DFT results

Calculations on RbAlO2 (Fd-3m) with HSE06@PBE yield a calculated band gap of 5.1 eV. Calculations on tetragonal PbSn4Te5 (I4/mmm, No. 139) with DFT (PBE) yield a calculated band gap of 0.2 eV. With DFT (PBEsol), we obtain for orthorhombic ZrTaTi2Si4 (Cmmm, No. 65) (ε_biax = -2.25% in the (001) plane) a calculated band gap of 0.0 eV. Calculations on β-TiCl3 (P63/mcm, No. 193) (at the lattice parameters of ZrCl3) with DFT (PBE) yield a calculated band gap of 0.0 eV.